Computed values

| Compound | Case | Theory | Remark | Result |
|---|---|---|---|---|
| low-density amorphous structure of InGaZnO4 at 5.53 grams per cubic centimetre | O atom (bonded to 1 In and 2 Ga; 2.83 Å from the defect) at interstitial H (charge -1; as H on metal; nearest metals In at 2.0 Å, In at 2.0 Å, Zn at 2.4 Å, Zn at 2.9 Å and In at 3.1 Å) | HSE06 on r²SCAN geometries | such values missed their lab check; a learned potential made the glass; usually not the lowest form at this charge | oxygen-17 quadrupolar coupling C_Q 5.99 MHz |
| In2O3 (amorphous) | O atom (bonded to 3 In at 2.07 to 2.14 Å), pristine structure from quench run 3 | r2SCAN | such values missed their lab check; a learned potential made the glass | oxygen-17 quadrupolar coupling C_Q 1.33 MHz; η (EFG) 0.71 |